First-principles data

We ran r²SCAN on self-trapped holes (a peroxide at charge +2) in amorphous Ga-Zn oxide (Ga:Zn = 1:5) (Fermi level at the conduction band minimum, against the perfect film) (remark: a learned potential made the glass; not checked against measurements, and a related check on crystals missed) and found that its site-to-site standard deviation of the formation energy with E_F at the valence band maximum, q = +2 is 0.37 eV.